First-principles data

Formula  System  Theory  Remark  Result
Ba/Ta co-doped tetragonal ZrO2 (P42/nmc) with 3.12% Ba and 6.25% Ta on the cation sites  unstressed, disorder represented by a single Zr29Ta2BaO64 quasirandom cell  r²SCAN  the same calculation in r2SCAN+rVV10 missed its lab check; the tetragonal cell has distorted in this method  energy relative to the polar orthorhombic Pca2_1 phase 21.3 meV per formula unit
bimolecular gas-phase exchange Ta(CH3O)5 + AlCl3 → Ta(CH3O)4Cl + Al(CH3O)Cl2  -  PBE0-D3(BJ)//ωB97X-D3(BJ)  not checked against measurements  heat of reaction ΔH at 298 K -16.9 kJ mol⁻¹
silicon oxidation by aqueous H2SO5 in the cluster approximation (Si-Si bond of SiF3-SiH3)  stepwise oxidation mechanism, with 3 additional explicit waters, etchant as a preformed complex at 1 M  ωB97M-V/C-PCM//B3LYP-D4  this method missed its lab check; the change with temperature is unreliable  log10(k_Eyring/s⁻¹) per bond at 80 °C with 1 mol/L pre-associated etchant -1.8; log10(k_Eyring/s⁻¹) per bond at 130 °C with 1 mol/L pre-associated etchant -1.2
GaN capped with Si3N4 on its polar surfaces  N atom (bonded to 2 Si at 1.73 to 1.74 Å and 1 Ga at 1.88 Å; 0.0 Å from the defect's centre; 1.1 Å into the amorphous Si3N4 from the interface at the Ga face (0001) of GaN) at an N dangling bond (backed by two Si and one Ga) (charge -1; 1.1 Å into the amorphous Si3N4 from the interface at the Ga face (0001) of GaN) in a stack  PBEsol ΔSCF on HSE06 geometries  atoms' shifts narrowly missed their lab check; one small model of the interface  defect-induced shift in the N 1s binding energy of the same atom -2.13 eV; initial-state N 1s binding energy shift relative to the same atom in the defect-free structure -1.91 eV; screening part of the defect-induced N 1s core-level shift (same atom, with vs. without the defect) -0.22 eV